When Ca₂ZrO₄ [Pbam, orthorhombic] is calculated with DFT-r2SCAN, the root-mean-square displacement of oxygen atoms along a at 298 K is 0.075 Å, the r.m.s. amplitude of vibration of oxygen parallel to the b axis at 298 K is 0.080 Å and the 298 K rms displacement ⟨u_c²⟩^(1/2) of oxygen atoms is 0.072 Å.